First-principles data

| Formula | Space group | Case | Theory | Remark | CBM effective mass [m₀] |
|---|---|---|---|---|---|
| alpha-quartz-type GaAsO4 | P3121 | -2.4% uniaxial strain along [11-20] | PBEsol | - | 0.41 |
| monoclinic GeSiN2O | No. 9 | under biaxial strain of -3% in the (001) plane | LDA | - | 0.47 |
| orthorhombic In2SeS | No. 31 | under biaxial strain of +1.6% in the (001) plane | r2SCAN | - | 0.42 |
| magnesium metasilicate ilmenite | - | under biaxial strain of -2% in the (0001) plane | mBJ | - | 0.44 |
| monoclinic Mo4STe7 | No. 6 | - | rev-vdW-DF2 | - | 0.61 |
| orthorhombic InGaAlP3 | No. 44 | - | PBEsol | doubtful | 0.17 |
| SrLaGaO4 | I4mm | - | PBEsol | - | 0.64 |
| monoclinic GaScO3 | No. 8 | cell parameters taken from GaAlO3 | PBEsol | - | 0.43 |
| spinel cadmium aluminum sulfide | No. 227 | - | PBEsol | doubtful: the result may have an error that comes from the set-up or the analysis | 0.34 |
| monoclinic W2Mo2S7Se | No. 6 | - | vdW-DF2 | doubtful | 0.62 |
| rock salt lithium chloride | - | under biaxial strain of +2% in the (001) plane | PBEsol | - | 0.46 |
| Sc2In2GaN5 | R3m | +0.75% biaxial strain in the (0001) plane | BLYP | - | 0.15 |